Simulation summary

Within DFT-PBE, Sc3InAl3N7 in I4mm (remark: doubtful: it includes the strain energy of another functional's geometry) is found to have a formation energy from the elements of -1.36 eV/atom.

Within DFT-PBE, a nanosheet of hafnium vanadium sulfide (HfVS<sub>4</sub>) is found to have a WF of 5.89 eV.

Within DFT-PBEsol, molybdenum iron phosphide (MoFeP) in Pnma (+0.5% uniaxial deformation along [001]) is found to have a volume per atom of 11.8 A^3/atom.

CoPtNi2Si4 in Pm (+1.6% uniaxial strain along [100]) was studied in SevenNet-0 (machine-learned potential), where its ΔE vs. the undeformed cell equals 0.876 meV per atom and its stress along the uniaxial loading direction (positive for tension) equals 1.313 GPa.

Within AM05, PdHgPb<sub>4</sub> intermetallic in I422 (-1% uniaxial deformation along [001]) is found to have a volume per atom of 25.5 A^3/atom.

Within rSCAN, Hf<sub>2</sub>ZrSi<sub>2</sub>N<sub>5</sub> in I4/mmm is found to have an average DOS within approximately ±0.2 eV of the Fermi level of 0.322 states/eV per atom.

In experiments on Nb (Im-3m), a = 3.3 Å (293 K, X-ray diffraction) and the density is 8.6 g/cm³ (wire). bcc Nb was studied in DFT-PBE, where its unit cell dimension a equals 3.307 angstrom, its crystal density equals 8.535 g/cm^3 and its average nearest-neighbor distance equals 2.864 angstrom.

tetragonal HfO<sub>2</sub> was studied in DFT-PBE, where its stiffness matrix element C11 equals 364.9 GPa, its stiffness matrix element C12 equals 230.4 GPa, its stiffness matrix element C13 equals 56.95 GPa, its stiffness matrix element C33 equals 277.2 GPa and its stiffness matrix element C44 equals 6.64 GPa.

Fe<sub>2</sub>PdNi intermetallic in Pmm2 was studied in PET-OMat-S (machine-learned potential) (remark: without LO-TO splitting), where its top zone-centre optical mode equals 257 cm-1.

ordered ZnS<sub>0.5</sub>Se<sub>0.5</sub> in P3m1 was studied in PET-OMat-S (machine-learned potential) (remark: without LO-TO splitting), where its top zone-centre optical mode equals 282 cm-1.

Within DFT-PBE, KPtIn intermetallic in F-43m is found to have a volume per atom of 28.4 A^3/atom.

Within MACE-MPA-0 (machine-learned potential), VCu<sub>2</sub>Sn intermetallic in Ama2 (remark: without LO-TO splitting) is found to have a top zone-centre optical mode of 215 cm-1.

Within DFT-PBE, Ti<sub>2</sub>VCN<sub>2</sub> in P-3m1 (remark: doubtful) is found to have an average DOS within approximately ±0.2 eV of the Fermi level of 0.463 states/eV per atom, a free-carrier plasma energy averaged over all directions of 4.709 eV, an intraband plasma frequency ω<sub>p</sub> (E ∥ ab) of 4.705 eV, a c-axis unscreened plasma energy of 4.716 eV, an orientationally averaged ρλ figure of merit of 10.05 10⁻¹⁶ Ω m² and a ρ<sub>0λ</sub> within the basal plane of 9.528 10⁻¹⁶ Ω m².

ScB<sub>3</sub>P<sub>4</sub> in Amm2 was studied in GFN1-xTB (tight binding), where its average DOS within approximately ±0.4 eV of the Fermi level equals 0.921 states/eV per atom.

zinc tin nitride (ZnSnN<sub>2</sub>) in R3m was studied in DFT-PBEsol, where its volume per atom equals 13.5 A^3/atom.

Within MACE-MPA-0 (machine-learned potential), Ag4CuNiIn2 in Pmm2 is found to have a G<sub>H</sub> of 22.58 GPa, a VRH-averaged elastic modulus E of 62.45 GPa, a Poisson's ratio (Hill) of 0.383, a longitudinal wave speed c<sub>L</sub> in a polycrystal of 3.548 km s⁻¹, a transverse elastic wave velocity in the polycrystal of 1.545 km s⁻¹ and a Θ<sub>D</sub> (elastic) of 201.3 K.